Simulation summary

r2SCAN+rVV10 run on clean Si(001)-2×1, reaction Si3H8(g) → SiH(SiH3)2* + H* (dissociative adsorption) at the two atoms of one dimer (bare Ge and bare Ge), 2.36 nm² cell finished: R(Si-Ge) in the transition-state geometry, new bond = 2.83 Å, R(H-Ge) in the transition-state geometry, new bond = 1.70 Å, transition-state interatomic distance of the Si–H bond broken in the reaction = 1.73 Å, lower bound on the TS imaginary frequency = 164 cm⁻¹